DFT (LDA) predicts that polar Pca2₁ Hf$_{0.5}$Zr$_{0.5}$O$_2$ containing Y on 6.25% of cation sites together with compensating O-site vacancies on 1.56% of O sites (0% biaxially strained (111) film, disorder represented by a single Hf$_{15}$Zr$_{15}$Y$_2$O$_{63}$ SQS, concerted polarization flip, polar and spacer layers exchanging roles) (remark: not checked against measurements) has a ferroelectric switching energy barrier of 42.5 meV per formula unit, an E$_{reversed}$ − E$_{initial}$ (dopants fixed in place) of 18.1 meV per formula unit and a P$_s$ = ΔP/2 along the c axis of 51.1 μC/cm².
PBE0-D3(BJ)//ωB97X-D3(BJ) gives the gas-phase dissociation IrCp(CO)2 → IrCp(CO) + CO (remark: not checked against measurements; a ground state's spin is unsure) a BDE at 0 K of 3.10 eV.
r²SCAN+rVV10 predicts that one Ne atom on free-standing monolayer h-BN with a triangular nine-atom hole (six B and three N) whose 9 rim atoms each carry one H (at the transition state for passing through) has a calculated occupied–unoccupied gap at the Brillouin-zone centre (96-atom periodic sheet) of 4.89 eV.
rev-vdW-DF2 gives W-substitutional Co in freestanding ML 2H-WS$_2$ (remark: a lower bound, as the guest's own compounds aren't counted; not checked against measurements) an E$_{form}$ (neutral, W-rich, hcp Co reservoir) of 3.94 eV and an E$_{form}$ (neutral, S-rich, hcp Co reservoir) of 1.45 eV.